Computed values

crystal; space group; system; method; remark; result
MgZnO2(Pmc21):W_Zn 6.25%, 1.3×10²¹ cm⁻³; -; ordered alloy, periodic array of neutral dopants, at the undoped r2SCAN lattice, site symmetry 1, no spin-orbit coupling; HSE06 on r2SCAN geometries; "not checked against measurements; another form is close in energy, and other methods may prefer it"; "theoretical Ē_IB,maj − E_VBM of the lowest in-gap impurity band 2.01 eV; theoretical E_min(IB, majority spin) − E_VBM for the lowest in-gap impurity band 2.01 eV; theoretical upper band edge of the lowest majority-channel dopant band within the bandgap, referenced to the VBM 2.02 eV; filling fraction of the lowest in-gap impurity band in the majority spin channel 100 %; W-projected weight of the lowest spin-majority gap impurity band 76 %; share on W's neighbours of the lowest majority-spin impurity band in the gap 16 %"
wurtzite AlN; P63mc; Ca on Al's site next to Hf on Al's site, charge +1, spin 1/2, about C1 symmetry, nucleus: Al with 4 N at 1.85 to 1.90 Å, 1.9 Å from the atom with the most spin, the higher in isotropic coupling's size of 2 such; r2SCAN on HSE06 geometries; the isotropic part lacks core polarization; "²⁷Al Fermi contact coupling A_iso -26.5 MHz; ²⁷Al dipolar hyperfine coupling b (A_∥ = a_iso + 2b) 0.55 MHz"
reaction RhCp(CO)2(g) + 29/4 O2(g) → Rh(s) + 7 CO2(g) + 5/2 H2O(g); -; -; RPBE//rev-vdW-DF2; this method missed its lab check, putting depositions too far uphill; "ΔE_el for the reaction -30.69 eV; Δ_rG at 200 °C, p_i = 1 bar for every gas -30.89 eV; Δ_rG at 300 °C, p_i = 1 bar for every gas -30.98 eV; Δ_rG at 400 °C, p_i = 1 bar for every gas -31.08 eV"
SiC; P63mc; W on Si's site at the Si core of the basal 90° Shockley partial, 4H polytype, Burgers vector 1/3⟨1-100⟩, line along ⟨11-20⟩, glide plane (0001), core structure: glide set, with the single-period reconstruction, one defect per 12.3 Å of line; dielectric-dependent r2SCAN hybrid on r2SCAN geometries; the same calculation in r2SCAN missed its lab check in Si; E_b to the dislocation (E_b > 0 attractive), E_F at midgap, q_core = 0, q_bulk = +1 1.13 eV
hydroxylated monoclinic HfO2(-111) with 2.3 terminal and 2.3 bridging OH/nm²; -; reaction Co(CO)3(NO) → Co(CO)2(NO)* + CO (neutral ligand's displacement), 1.31 nm² supercell; r2SCAN+rVV10; -; interatomic distance of the newly created Co-O bond in the reaction product 1.99 Å
clean (100) surface of TiN; -; "C atom (bonded to 3 H and C; one of 4 alike) of intact adsorbed Si(OEt)4, coverage 0.86 × 10¹⁴ cm⁻²"; r2SCAN+rVV10; -; "C–H bond length 1.09 Å; r(C-C) 1.52 Å; height relative to the topmost heavy atom of the surface before adsorption 3.3 Å"
cubic Y2O3; -; Al–N defect pair (Al(Y)–N(O)), charge +3, C1 symmetry, local vibrational mode: the 3rd highest of 6; r²SCAN; -; tilt of the defect Al atom's oscillation direction away from ⟨100⟩ 15 deg
amorphous-phase GeS2; -; one Kr atom, at the saddle point of the hop through one cell's limiting aperture, centered 1.94 Å from the closest atom of the undeformed glass, nearest contact Kr–S 3.22 Å; r2SCAN+rVV10; a learned potential made the glass; "guest harm. vib. freq. (highest, glass fixed) 110 cm⁻¹; guest harm. vib. freq. (2nd highest, glass fixed) 80 cm⁻¹"